DFT results

Crystal  Symmetry  System  Theory  Remark  Surface energy [J/m2]  observed
(001) Pd2SiGe surface  P2_1  16.1 Å film  PET-OMat-S (machine-learned potential)  -  0.73  -
(110) niobium monophosphide surface  I4_1md  3.5 Å film  PBE  doubtful: it includes the strain energy of another functional's geometry  2.09  -
(010) Ti2NbN3 surface  Immm  4.3 Å film  MACE-MPA-0 (machine-learned potential)  -  1.42  -
(010) Pb3Sn2S5 surface  C2/m  11.7 Å film  SCAN  doubtful: it includes the strain energy of another functional's geometry  0.11  -
(11-20) NiAl2 surface  P-3m1  5.6 Å film  PET-OMat-S (machine-learned potential)  -  1.37  -
HfZrCN  Pmn21  (100) surface, 9.7 Å film  MACE-MPA-0 (machine-learned potential)  -  2.65  -
ZnSnO3  C2/m  (100) surface, 6.3 Å film  SevenNet-0 (machine-learned potential)  -  0.54  -
TaNbP2  Imm2  (010) surface, 10.0 Å film  PET-OMat-S+D3(BJ) (machine-learned potential)  -  3.45  -
millerite (nickel sulphide)  R3m  (11-20)-oriented surface, 18.8 Å film  PBEsol  -  0.81  -
(100) Ga2AlP3 surface  I-4m2  3.9 Å film  PBEsol  -  0.74  -
(110) Cs2MoTlF6 surface  Fm-3m  13.5 Å film  r2SCAN  -  0.22  -
SiGeO4  P21  (100) surface, 4.4 Å film  PBEsol  -  0.45  -
(10-11) metallic silver surface  R-3m  12.3 Å film  PBE  doubtful: it includes the strain energy of another functional's geometry  0.74  Ag (Fm-3m): mean surface energy = 1.12 J/m² (solid at melting point)
CoAl4  R-3m  (10-11) surface, 7.3 Å film  PW91  doubtful: it includes the strain energy of another functional's geometry  1.12  -
Rb3Bi  P63/mmc  (0001) surface, 17.4 Å film  PET-OMat-S (machine-learned potential)  -  0.13  -
(110) AlCu surface  P4/mmm  7.9 Å film  PET-OMat-S (machine-learned potential)  -  1.17  -
(10-11) CaZn2As2 surface  P-3m1  9.7 Å film  revPBE+D3(BJ)  -  1.39  -
(11-20) MgCuZnO3 surface  P3m1  6.4 Å film  PET-OMat-S (machine-learned potential)  -  0.89  -
(010) Fe3Pd surface  Cmmm  6.3 Å film  MEAM (force field)  -  1.72  -
(010) VCoCu surface  Imm2  10.5 Å film  PBEsol  -  3.10  -
TiRuO4  P-421m  (100) surface, 9.3 Å film  PBEsol  -  1.33  -
(100) PNbS4 surface  I-4  5.6 Å film  revPBE  doubtful: it includes the strain energy of another functional's geometry  0.04  -
MgZnO2  Pmc21  (010) surface, 5.6 Å film  LDA  doubtful: it includes the strain energy of another functional's geometry  1.49  -
rock-salt GaN  Fm-3m  (001) surface, 12.7 Å film  PBE  doubtful: it includes the strain energy of another functional's geometry  0.82  -
(010) WMo surface  Cmmm  13.5 Å film  EAM (force field)  -  2.38  -
(001) orthorhombic iridium monosilicide surface  -  6.3 Å film  PBEsol  -  2.41  -
ZrTiSi2  Pmn21  (010) surface, 20.1 Å film  MACE-MPA-0 (machine-learned potential)  -  2.24  -
(11-20) CaAl2Si2 surface  P-3m1  8.3 Å film  PBE  -  0.86  -
(111) vacancy-ordered double perovskite Rb2WCl6 surface  -  5.7 Å film  r2SCAN+rVV10  doubtful: it includes the strain energy of another functional's geometry  0.18  -
CoCu  P-6m2  (11-20) surface, 6.1 Å film  PBEsol  -  2.33  -
(11-20) lanthanum yttriate surface  P3m1  9.5 Å film  PBE  -  1.04  -
ZrCuSiAs  P4/nmm  (100) surface, 5.5 Å film  RPBE  doubtful: it includes the strain energy of another functional's geometry  1.47  -